Calculations on an ordered alloy with Ge on 1 of 2 Si sites in Si (Fd-3m) (neutral SiGe cell of symmetry F-43m) with r2SCAN yield an average lattice parameter a referred to the host unit cell of 5.546 angstrom and a ΔV per Ge atom vs. the undoped host of 2.4 Å³.
With r2SCAN+rVV10, we obtain for a full inhibitor layer of octylphosphonic acid (bound by OctPO3H2 → OctPO3H2*) on a-Al₂O₃ with an OH site density of 7.2 sites/nm² (inhibitor coverage 4.5 nm⁻² (molecules), 1.11 nm² cell) (remark: one patch of a glass that a learned potential made; some protons have moved; the slab has a lower form) an energy of the highest occupied electronic state of the slab with respect to the vacuum level of -6.03 eV and a lowest unoccupied level of the slab relative to vacuum of -1.43 eV.
With r2SCAN-D4//ωB97X-D3(BJ), we obtain for the gas-phase dissociation TiCp2Me → TiCp2 + CH3 (remark: not checked against measurements) a bond dissociation energy at 0 K of 2.06 eV.
With optB88-vdW//rev-vdW-DF2, we obtain for CH₃NH₂ surface species on an WSi₂(112) slab (tetragonal, Si-terminated) (remark: the same calculation in rev-vdW-DF2 missed its lab check on binding energies) an adsorption Gibbs free energy ΔG_ads(T, p) at T = 200 °C and p = 10 Pa, harmonic approximation of 0.00 eV, an adsorption Gibbs free energy ΔG_ads(T, p) at T = 300 °C and p = 10 Pa, harmonic approximation of 0.25 eV and an adsorption Gibbs free energy ΔG_ads(T, p) at T = 400 °C and p = 10 Pa, harmonic approximation of 0.49 eV.
Calculations on the aqueous cleavage of the Ge-F bond of [GeF4-F]⁻ by acid hydrolysis with H3O⁺ (3 further explicit waters, etchant at 1 mol/L, associative path) with r2SCAN-D4/SMD//B3LYP-D4 (remark: this method missed its lab check; a structure keeps a stray imaginary mode) yield a ΔG of TS1 for Ge-O bond formation at 25 °C with respect to the separate reactants of 27.1 kJ/mol.
Calculations on Sb replacing Al (Sb_{Al}) in zinc-blende aluminum arsenide (F-43m, No. 216) (uncharged defects at 1E20/cm3, 300 K, relaxation-time approx.) with r2SCAN + T-matrix and Boltzmann transport (remark: this method missed its lab check) yield a 50% accumulation frequency of the lattice thermal conductivity of 2.8 THz and a phonon mean free path at 50% cumulative thermal conductivity of 69 nm.
Calculations on gaseous Mn(CO)4 (name: tetracarbonylmanganese) with ωB97M-V without VV10//ωB97X-D3(BJ) (remark: a ground state's spin is unsure) yield a dipole moment of 0.01 D.
With r2SCAN, we obtain for an In atom (bonded to 6 O at 2.10 to 2.28 Å) in amorphous ternary oxide containing indium and zinc in a mole ratio of 1 to 1 (quenched, defect-free, sample ID 1) (remark: such values missed their lab check, which had only other elements; a learned potential made the glass; the sign means little, as η is near 1) a ¹¹⁵In quadrupolar coupling constant C_Q of 178 MHz and an electric field gradient asymmetry parameter of 0.93.
With optB88-vdW//rev-vdW-DF2, we obtain for bond cleavage in MoO₂Cl₂* yielding MoO₂Cl* and Cl* on the Mo/N-terminated (001) facet of β-phase Mo₂N (remark: this method puts whole depositions too far uphill) a reaction energy relative to isolated adsorbed species, without coadsorbate interactions of 0.33 eV.
With PBEsol, we obtain for Mg-Si co-doped wurtzite GaN with 4.17% Mg and 4.17% Si on the cation sites (fully relaxed, single Ga₄₄Mg₂Si₂N₄₈ SQS) (remark: the same calculation in r2SCAN+rVV10 missed its lab check) an ion-clamped dielectric constant perpendicular to c of 5.73 and a high-frequency relative permittivity ε∞ along c of 5.92.
With r2SCAN+rVV10, we obtain for a N vacancy at the 180° domain wall on (21-30) in wurtzite AlN (IDB* model, kink interval 2½ cells, step mechanism: kink motion, charge: +1, wall area per defect: 82 Å²) (remark: not checked against measurements; uncorrected for its images' field, which can attract the wall) a trapping energy of the defect at the domain wall, positive if attractive of 0.230 eV and an absolute value of the defect energy difference between the two domains of 0.000 eV.
Calculations on the reaction Al(iPr-amd)Cl2* → Al(iPr-amd)Cl* + Cl* on Al/Co-terminated CoAl(110) (iPr-amd: N,N'-diisopropylacetamidinate) with harmonic transition-state theory on RPBE//rev-vdW-DF2 (remark: the program warned about an electronic state; the reactant is unbound in this method, so this means little) yield a log10(k1/s⁻¹), forward step, T = 200 °C of 12.2, a log10(k1/s⁻¹), forward step, T = 300 °C of 12.3 and a log10(k1/s⁻¹), forward step, T = 400 °C of 12.4.
Calculations on gaseous NbI5 (name: niobium pentaiodide) with ωB97M-V//ωB97X-D3(BJ) yield a cation relaxation energy (E_rearranged − E_neutral geometry) of -0.81 eV and an E(anion//anion) − E(anion//neutral) of -0.30 eV.
With PBEsol ΔSCF on r2SCAN+rVV10 geometries, we obtain for a C atom (in CH3; bonded to 3 H, and to 3 Rh of the surface) of reacted GaMe3 (split into CH3Ga (on Rh) and 2 × CH3 (on Rh)) on adsorbate-free Rh (111) facet (coverage = 1.01/nm2) (remark: not checked against measurements; other products may be lower) a C 1s core-electron binding energy shift (ΔCEBE) from C attached to 3 H and one Ga in gaseous Me3Ga, with the substrate's pre-adsorption work function φ added of -0.19 eV.
Calculations on an In atom (neighbours O at 2.06, 2.07, 2.08, 2.18 and 2.28 Å; nearest metal Ga at 3.27 Å; 4.31 Å from the defect) at an O vacancy (charge +1; the missing O was bonded to 2 In and 2 Zn; nearest metals Zn at 2.0 Å, In at 2.1 Å, In at 2.4 Å, Zn at 2.8 Å and In at 3.4 Å) in amorphous InGaZnO_x (In/Ga/Zn molar ratio 2/1/3) with r2SCAN (remark: a learned potential made the glass; it may ionize in a larger cell; this form is never the stable one in HSE06) yield an atomic s spin population ρs in the PAW sphere of 0.004 electrons, an atomic p spin population (PAW sphere) of 0.000 electrons and a d-orbital spin population in the atom's PAW sphere of 0.000 electrons.
With rev-vdW-DF2, we obtain for *CH₂CHCH₂ + *O → *CH₂CCH₂ + *OH on Mo(321) (remark: this method missed its lab check) an energy barrier measured from the isolated adsorbed reactants of 1.60 eV.